Mg2Pt5In in Pbam by r2SCAN -> absolute value of the nuclear quadrupole coupling constant of indium 109 MHz, position of the highest-frequency peak in the indium NQR spectrum 16.8 MHz
RbMnW2O8 in C2/m by r²SCAN+U -> absolute value of the nuclear quadrupole coupling constant of manganese 38.4 MHz, position of the highest-frequency peak in the manganese NQR spectrum 11.5 MHz, electric field gradient V_zz at W -4.11 ×10²¹ V/m², electric field gradient asymmetry η at the tungsten nucleus 0.89